Compound; Space group; System; Method; Remark; Result
one V atom on free-standing monolayer 1H-MoS2 with O in place of both S atoms of one column; -; where it lands, in a periodic sheet of 81 atoms; HSE06+rVV10 on r2SCAN+rVV10 geometries; -; "energy of the highest occupied state referenced to the atom-side vacuum level -5.32 eV; LUMO energy relative to the vacuum level on the atom's side -4.41 eV"
bare molybdenum(110); -; "bis(acetylacetonato)dioxomolybdenum adsorbed on a full inhibitor layer of aniline (bound by aniline → C6H6N* + ½ H2; 2.6 per nm²), less one molecule per cell,, 1.54 nm² supercell, gas pressure 10 Pa"; transition-state theory on rev-vdW-DF2//r2SCAN+rVV10; "not checked against measurements; with estimated vibrations"; log10 of the fractional coverage of physisorbed or chemisorbed intact molecules in equilibrium with the gas at 250 °C, not counting reactions 0.0
bromellite (BeO); -; Sb_Be defect, [defect] = 1×10²⁰ cm⁻³, q = +1, ignoring scattering from mobile carriers; HSE06 (partly with r2SCAN force constants) + T-matrix and Boltzmann transport; "the same calculation in r2SCAN missed its lab check on dopants that give free carriers; the defect's scattering is probably a little low"; "average rate of phonon scattering by defects at 3 THz 400 ns⁻¹; average rate of phonon scattering by defects at 4 THz 59 ns⁻¹; average rate of phonon scattering by defects at 6 THz 70 ns⁻¹; average rate of phonon scattering by defects at 8 THz 120 ns⁻¹; average rate of phonon scattering by defects at 12 THz 160 ns⁻¹; average rate of phonon scattering by defects at 16 THz 190 ns⁻¹"
amorphous Ga-Zn oxide (Ga:Zn = 1:1); -; "O atom (bonded to 2 Ga and 2 Zn; 2.75 Å from the defect) at interstitial H (charge -1; as H on metal; nearest metals Zn at 1.6 Å, Ga at 2.6 Å, Zn at 2.6 Å, Zn at 3.0 Å and Ga at 3.1 Å)"; r2SCAN; "not checked against measurements; a learned potential made the glass; usually not the lowest form at this charge; without the cell's charged background, about 0.2 eV higher per unit of positive charge; with the core hole its sign may differ"; "initial-state O 1s core-level shift (CLS) from the mean O binding energy in the defect-free film 0.15 eV; O 1s binding energy shift without final-state effects, relative to the same atom in the absence of the defect 0.04 eV"
amorphous In-Ga-Zn oxide (In:Ga:Zn = 1:4:1); -; "O atom (bonded to 1 In and 2 Ga; 2.99 Å from the defect) at an O vacancy holding one H (charge +1; as H on metal; the missing O was bonded to 1 In and 2 Ga; nearest metals Ga at 1.9 Å, In at 2.5 Å, Ga at 2.9 Å, Ga at 2.9 Å and Ga at 3.3 Å)"; r2SCAN; "not checked against measurements; a learned potential made the glass; without the cell's charged background, about 0.2 eV higher per unit of positive charge; with the core hole its sign may differ"; "initial-state O 1s core-level shift (CLS) from the mean O binding energy in the defect-free film -0.34 eV; O 1s binding energy shift without final-state effects, relative to the same atom in the absence of the defect -0.06 eV"
atomic F adsorbed on bare Nb(110); -; coverage 0.81 per nm²; r2SCAN+rVV10; -; "Bader charge on the adsorbate (net, positive for electron loss) -0.80 e; adsorbate-induced work-function shift, Δφ -0.05 eV; magnitude of the net Hirshfeld spin moment on the adsorbate 0.00 Bohr magnetons"
gaseous Mo(NH2O)(OH)I2; -; -; ωB97M-V//ωB97X-D3(BJ); -; 2S + 1 of the lowest-energy spin state 3
adsorbate-free cubic-phase TaN(100) with structural distortion; -; "F atom (in F6Mo; bonded to Mo; one of 2 alike) of reacted MoF6 (split into F5Mo (on N and Ta) and F (on Ta)), coverage = 0.65/nm2"; r2SCAN on r2SCAN+rVV10 geometries; "the thin slab distorts; the surface is metastable, as it has a lower form; other products may be lower"; "F Bader charge (ground state) -0.60 e; F Bader charge (core-hole state, incl. hole charge) 0.02 e; increase in the adsorbate's Bader electron population with the core hole (an overestimate of the charge transfer) 0.71"
Al substituting for one Cu atom in the first layer of the Cu(110) surface; -; -; rev-vdW-DF2; this method missed its lab check on pure metals; "Al_Cu defect formation energy with chemical potentials from solid Al and solid Cu -0.75 eV; solute segregation energy (zero at the corresponding site 3.7 Å deep, negative where this site is more stable) -0.08 eV"
bixbyite In2O3; -; vacancy-mediated Zn diffusion on the In sublattice, path: the lowest for long-range travel, charge -4; PBEsol; "the pair may not be bound; not checked against measurements"; diffusion barrier 1.86 eV
gas-phase dissociation AlMe3(AsH3)⁺ → AlMe2(AsH3)⁺ + CH3; -; -; ωB97M-V//ωB97X-D3(BJ); not checked against measurements; D(0 K) 0.57 eV
V_O in Ru(0001)/a-Al2O3/Ru(0001); -; N = 10.5×10¹³ cm⁻², a-Al2O3 site coordinated to 3 Al, 3.6 Å from the electrode's outermost plane at interface 2; LAK; "one site in one model; unstable Bader basins"; number of electrons the electrode gains from the defect, from Bader analysis 0.04
alpha-quartz SiO2; P3_221; Pt_i defect, N↑ − N↓ equivalent to 1 μB at q = +1 and 0 μB at q = 0; r2SCAN; this method missed its lab check; "E(0/+) - E_VBM 2.61 eV; E_CBM - E(0/+) 4.00 eV"
InGaZnO4 in a low-density amorphous state at 5.53 g/cm³; -; "In atom (with a share of the trapped electrons; neighbours O at 2.04, 2.10, 2.29 and 2.37 Å; nearest metal Ga at 2.59 Å; 1.54 Å from the defect) at an O vacancy (charge 0; the missing O was bonded to 3 In and 1 Ga; nearest metals In at 1.5 Å, Ga at 1.8 Å, In at 2.6 Å, In at 2.7 Å and Ga at 3.2 Å)"; LAK on r2SCAN geometries; "such values missed their lab check, which had only other elements; a learned potential made the glass; includes a lasting rearrangement of the glass"; "¹¹⁵In NMR quadrupolar coupling parameter C_Q 223 MHz; quadrupolar asymmetry parameter ηQ 0.81"
bare tungsten(110); -; "reaction C3H7Si* → C3H7* + Si* at a full inhibitor layer of trichloro(propyl)silane (bound by Si(nPr)Cl3 → SiC3H7* + 3 Cl*; 1.3 per nm²), A = 1.48 nm² per cell"; RPBE//r2SCAN+rVV10; "r2SCAN+rVV10 missed its lab check on layers' densities and losses; the products may lie far above their lowest places"; energy change of reaction, with the products still adsorbed 1.71 eV
(110) face of bare tantalum; -; ordered monolayer of the thiol C12H26S (R-SH → RS* + ½ H2, R = dodecyl); BEEF-vdW on rev-vdW-DF2 geometries; "not checked against measurements; a small difference, which magnifies errors"; "ΔE per added molecule (3.72 → 4.35 molecules/nm², ΔE < 0 favorable) -3.4 eV; ΔE per added molecule (4.35 → 5.21 molecules/nm², ΔE < 0 favorable) -1.3 eV"
isolated slab with 8 metal-atom layers built from bulk ferroelectric Pca21 ZrO2 in the (101) orientation; -; polar axis along c, 4 H2O adsorbed on each surface and 1 H⁺ transferred from the positive to the negative surface per 37 Å² cell; one-shot HSE06 on r2SCAN+rVV10 orbitals and geometries; "not checked against measurements; some molecules are loosely bound and turn easily; sensitive to the arrangement of H; the k-mesh can miss a band edge"; "E_vac − E_CBM(bulk) at the positive polar face 1.55 eV; depth of the bulk conduction band minimum below the vacuum level of the negative polar face 0.25 eV"
monoclinic HfO2; P21/c; N on O's site next to Y on Hf's site, charge +4, at a 3-fold site of O, C1 symmetry; PBEsol at r2SCAN's lattice; -; ⟨d(N–O)⟩ over 2 O neighbors of the defect N 1.274 Å
Mg_Si defect 4.4 Å beneath the Co/Si-terminated (100) surface of CoSi; -; -; BEEF-vdW on rescaled rev-vdW-DF2 geometries; "the same calculation in rev-vdW-DF2 missed its lab check on pure metals; the clean slab may be magnetic"; Mg_Si defect formation energy with chemical potentials from solid Mg and solid Si 1.39 eV
WSi2; I4/mmm; N on Si's site at the stacking fault on (110), with a shift of 1/4[1-11]; r2SCAN; "not checked against measurements; a lower structure may be missing"; E_seg at the site nearest the fault plane, negative for binding -0.730 eV
the reaction cyclo[BBB]* → BBB* on Rh(111); -; -; RPBE//rev-vdW-DF2; not checked against measurements; reaction energy E_rxn, non-interacting separate adsorbates -0.88 eV
polar orthorhombic (Pca21) ZrO2 with Sr on 3.12% of the cation sites and compensating vacancies on 1.56% of the O sites; -; (001) film at +1% biaxial strain, one quasi-random Zr31SrO63 cell, single domain, axis 1 the long one and 3 along the polarization as counted from fluorite; LDA; not checked against measurements; effective d33 of a film clamped by its substrate, along the film normal -5.79 pm/V
bare Ru(0001); -; "tricarbonyl(trimethylenemethane)ruthenium adsorbed on a full inhibitor layer of HCOOH (bound by HCOOH → CHO2* + ½ H2; 7.6 per nm²), 1.57 nm² cell, gas at 10 Pa"; transition-state theory on rev-vdW-DF2//r2SCAN+rVV10; "not checked against measurements; with estimated vibrations"; log10 of the fractional coverage of physisorbed or chemisorbed intact molecules in equilibrium with the gas at 250 °C, not counting reactions -9.7
layered hexagonal (held flat) AlN with Dy on 16.7% of the cation sites; -; stress-free, one quasi-random Al40Dy8N48 cell; PBEsol; not checked against measurements; "a lattice parameter 3.408 Å; lattice parameter c 4.374 Å"
isolated system of one neutral boron atom and one neutral molybdenum atom; -; head-on approach along the lowest potential curve found, at the stated c.m. energy; scalar-relativistic Hartree-Fock; not checked against measurements; "r_min at 3 eV 1.538 Å; r_min at 10 eV 1.268 Å; r_min at 30 eV 1.039 Å; r_min at 100 eV 0.798 Å; r_min at 300 eV 0.582 Å; r_min at 1000 eV 0.3798 Å"
the reaction (EtCp)* → cyclo[C(CHCH3)CHCHCHCH]* + H* on Ni-terminated δ-Ni2Si(100) (axes b < a < c); -; -; harmonic transition-state theory on r2SCAN+rVV10//rev-vdW-DF2; the same calculation in rev-vdW-DF2 missed its lab check on barriers; "log10 kf(200 °C) in s⁻¹ 8.5; log10 kf(300 °C) in s⁻¹ 9.3; log10 kf(400 °C) in s⁻¹ 9.8; log10 of the reverse rate coefficient in s⁻¹ per surface site at 300 °C, for unit coverages of the reacting species 7.4"
Al(NMe2)3 adsorbed on TiN(111), with a full layer of NH in the places of the next N; -; non-dissociative adsorption, θ = 1.08 nm⁻²; vdW-DF2; an idealized termination; minimum Al-N distance between adsorbate Al and surface N 2.03 Å
[Fe(NH3)3(H2O)3]²⁺ complex in water; -; octahedral geometry, quintet state; B3LYP-D4/C-PCM with no outer waters; -; harmonic wavenumber of the highest-frequency mode 3834 cm-1
AlHMe2 adsorbed on bare Co(0001); -; coverage 1.19 per nm², reacted: split into AlCH3 (on Co), H (on Co) and CH3 (on Co), 1 Al-H and 1 Al-C bonds opened; r2SCAN+rVV10; -; "minimum Al-Co distance between adsorbate Al and surface Co 2.40 Å; minimum C-Co distance between adsorbate C and surface Co 2.16 Å; minimum H-Co distance between adsorbate H and surface Co 1.73 Å"
an isolated pair of neutral Si and Sr atoms; -; lowest electronic state found, spin-unrestricted; scalar-relativistic MP2; unlike r2SCAN's; net number of unpaired electrons at 0.7 Å 0.00
HfI4 + CH3OH → Hf(CH3O)I3 + HI (gas-phase protonolysis); -; -; ωB97M-V//ωB97X-D3(BJ); -; "Eckart transmission coefficient for the highest-energy transition state at 100 °C 0.96; Eckart transmission coefficient for the highest-energy transition state at 200 °C 0.95; Eckart transmission coefficient for the highest-energy transition state at 300 °C 0.95; Eckart transmission coefficient for the highest-energy transition state at 400 °C 0.95"
hydroxylated β-Ga2O3(010), with 5.8 terminal OH and 5.8 bridging OH per nm², after replacing 11.6 OH per nm² by Cl; -; 1.37 nm² cell; r2SCAN+rVV10; "a rebuilt layer, which a real surface needn't reach; from a provisional projection"; "pre-modification mean ICOHP of the back bonds to O that survive, at surface Ga that becomes bonded to 1 added Cl -5.34 eV; back-bond strength as mean ICOHP after modification, intact Ga–O bonds of surface Ga bonded to 1 added Cl -5.33 eV"